PBEsol+DMFT at 600 K with a fixed double counting, paramagnetic run on zinc blende MnN (#216), double counting: fixed, bands: pbesol, kelvin: 600 finished: charge gap of the paramagnetic DMFT solution = 0.0 eV, effective mass enhancement from dynamical mean-field theory = 1.92, Sommerfeld coefficient γ per formula unit from DMFT = 4.9 mJ/(mol K²), maximum persistent local moment μ_loc (one Cartesian component, paramagnetic DMFT) = 0.78 μB, maximum root-mean-square z component of the instantaneous local moment in DMFT = 2.08 μB
r2SCAN run on FeScAlVN4 (#7) finished: total magnetic moment per atom = 0.15 μB per atom
HSE06 run on Na2NiSiO4 (#10) finished: computed minimum direct band gap = 4.62 eV
r2SCAN+U run on manganese scandium oxide MnScO3 (#185) finished: ΔHf = -3.00 eV/atom
r2SCAN run on zirconium platinum boride Zr3PtB3 (#63) finished: ΔHf = -0.97 eV/atom
a test of r2SCAN's magnetic order (no splitting calculated) run on barium iridium oxide BaIrO4 (#2) (remark: not an altermagnet) finished: HSE06-calculated average altermagnetic (AM) splitting of opposite-spin bands = 0.000 eV
r2SCAN run on Fe-Os-Al compound Fe2OsAl (#74) finished: shear modulus μ = 99 GPa, E = 256 GPa
r2SCAN run on bismuth manganese oxide Bi2Mn2O7 (#227) finished: density = 8.19 g/cm³, signed distance to the hull of all other phases (positive above) = 51 meV atom⁻¹, E_coh per atom = 4.46 eV/atom
r2SCAN run on vanadium technetium carbide V3Tc2C3 (#139) finished: total magnetic moment per atom = 0.00 μB per atom
r2SCAN run on calcium lanthanum platinum oxide CaLa2PtO6 (#14), NM calculation finished: computed bandgap energy = 2.75 eV
r2SCAN+U run on V2(PO4)F (#141) finished: shear modulus μ = 66 GPa, E = 171 GPa
r2SCAN+rVV10 run on Zn2InCrS5 (Pm) finished: mean atomic volume = 20.7 Å^3/atom